Calculated properties

gallium(III) nitride, Ga-on-N antisite defect (Ga_N), charge -1, spin 1/2, about Cs symmetry, nucleus: Ga with 3 N at 1.93 to 1.96 Å and 1 Ga at 2.26 Å, 2.26 Å from the atom with the most spin
functional: DFT-HSE06
C_Q(⁶⁹Ga): -8.25 MHz
EFG asymmetry parameter η: 0.22
∫(ρ↑ − ρ↓) dV over the atom's Voronoi cell: 0.168 electrons
local s-channel spin population (PAW-sphere projection): 0.037 electrons
l = 1 component of the spin population in the atom's PAW sphere: 0.092 electrons
d-orbital spin population in the atom's PAW sphere: 0.012 electrons